Formula	Symmetry	System	Theory	Result
rhombohedral Ca$_{2}$K$_{2}$NF$_{3}$	R-3m	-	the Bethe-Salpeter equation (on r2SCAN's bands)	BSE binding energy of the lowest singlet exciton 0.496 eV; energy offset ΔE of the lowest optically bright exciton from the lowest singlet state 0.000 meV; total oscillator strength per unit volume of the lowest-energy bright exciton 0.14 per nm³; oscillator strength f of the lowest-energy bright exciton, maximized over light polarization 0.2 per nm³; exciton singlet–triplet splitting 6.6 meV
PbCu2Te3	P21/m	-	rev-vdW-DF2	net magnetic moment μ 0.0 μ_B/atom
Ca2Pt2Al	Immm	-	DFT (r2SCAN)	net magnetic moment μ 0.0 μ_B/atom
tetragonal SrSbH	P4/nmm	-	r2SCAN+rVV10	cell volume per atom 25 Å³/atom
orthorhombic ThCs$_{2}$Se$_{3}$	Cmcm	-	DFT (r2SCAN)	density ρ 4.65 g/cm³; energy relative to the most stable decomposition products 72 meV atom⁻¹; cohesive energy per atom 4.23 eV atom⁻¹
tetragonal RbCsCl$_{2}$F$_{2}$	I4mm	-	hybrid DFT (HSE06)	calculated E$_{g}$ (direct) 4.71 eV
tetragonal CuZrSi$_{2}$	P4/nmm	-	DFT (r2SCAN)	transport spin polarization (negative if minority spins dominate) 0.0 %; minimum plasma energy ħω_p over all directions 3.38 eV; maximum plasma frequency over all directions 4.58 eV; average ρλ product 15.9 10⁻¹⁶ Ω m²; ρλ figure of merit along the optimum axis 13.7 10⁻¹⁶ Ω m²; resistivity times electron mean free path along the axis where the product is largest 23.4 10⁻¹⁶ Ω m²
orthorhombic AuK$_{2}$As	Cmcm	gap: HSE06, wavelength: 589, thickness: 500	r2SCAN+rVV10 with independent particles and HSE06's gap, at long wavelengths	long-wavelength refractive index (IPA) 2.68; independent-particle birefringence Δn in the long-wavelength limit 0.633
antifluorite diberyllium carbide	-	-	hybrid DFT (HSE06)	calculated band gap 1.9 eV
ScGa2Al3	P4/mmm	-	DFT-PBEsol	density ρ 4.43 g/cm³; DOS at the Fermi level 0.46 per eV per atom
rhombohedral AgS	R3m	-	DFT (r2SCAN)	net magnetic moment μ 0.0 μ_B/atom
monoclinic CrTlGeS$_{4}$	P2/m	-	DFT (r2SCAN)	effective mass of electrons 1.29 m₀
monoclinic NbOI$_{2}$ (niobium oxydiiodide)	C2	-	r2SCAN, of the electrons alone	birefringence δ 0.627; index of refraction 2.618
ilmenite-type MnCoO$_{3}$	-	-	r2SCAN+U	calculated band gap 1.5 eV
monoclinic Rb$_{2}$TaO$_{4}$H	Cm	-	DFT (r2SCAN)	density ρ 5.78 g/cm³; energy relative to the most stable decomposition products 20 meV atom⁻¹; cohesive energy per atom 5.20 eV atom⁻¹
ZnP5S3	P-1	-	r2SCAN+rVV10	enthalpy of formation -0.3 eV atom⁻¹